{"compound": "AuPt₃Ca₂Ge₄", "space_group": "C222", "method": "r2SCAN", "electronic density of states near the Fermi level (within about 0.4 eV) [states/eV per atom]": 0.400}